DFT results

When inverse Heusler CoMn2Si is calculated with r2SCAN, the net magnetization is 0.8 μB per atom.